First-principles data

1. VSn2, (0001) film, about 7 Å thick: TASK net magnetic moment μ 1.0 Bohr magnetons per atom
2. CoPt2Cu, film with its surfaces parallel to the (110) planes, thickness ~8 Å, Al replacing the outermost Co atoms: PBEsol net magnetic moment μ 0.3 Bohr magnetons per atom
3. (010)-oriented Co3Si surface [Cmcm], 11.0 Å thick layer: BLYP net magnetic moment μ 0.8 Bohr magnetons per atom
4. BaV2CoO8 [P-3]: HSE06 net magnetic moment μ 0.1 Bohr magnetons per atom